surface reaction Rh(acac)(CO)₂* -> Rh(acac)(CO)* + CO* on the (111) surface of Rh precovered with 6.4 CH₃ per nm², 1.57 nm² cell, acac: acetylacetonate / rev-vdW-DF2 (remark: this method missed its lab check on clean surfaces' barriers; any barrier to entering the layer is left out) / energy of the transition state relative to the gas-phase reactant: -2.34 eV
HCOOH* → CHOH* + O*, Ru(0001), 1.3 chd nm⁻² precoverage, 1.59 nm² cell, chd: 1,3-cyclohexadiene / r2SCAN+rVV10//rev-vdW-DF2 (remark: the same calculation in rev-vdW-DF2 missed its lab check on clean surfaces' barriers; the search may have missed a lower arrangement of the layer; any barrier to entering the layer is left out) / energy of the transition state relative to the gas-phase reactant: -0.27 eV
Zn(C₂H₅)₂(a) → Zn(C₂H₅)(a) + C₂H₅(a) on bromine-precovered molybdenum (110) at 5.3 Br nm⁻², 1.12 nm² cell / RPBE//rev-vdW-DF2 (remark: the layer rearranges into a higher form than its reference, and a lower one may exist; the top lies below the separated reactants or products) / energy of the transition state relative to the gas-phase reactant: 0.54 eV / energy of the transition state less that on the clean surface, both relative to the gas: 1.07 eV
the reaction CH3CH(CH3)OH* → CH3CH(CH3)O* + H* on Ir(111) precovered with 1.9 (Cp) per nm², 1.61 nm² cell / optB88-vdW//rev-vdW-DF2 (remark: the same calculation in rev-vdW-DF2 missed its lab check on clean surfaces' barriers; the layer has a lower arrangement that the search missed; any barrier to entering the layer is left out) / energy of the transition state relative to the gas-phase reactant: -0.17 eV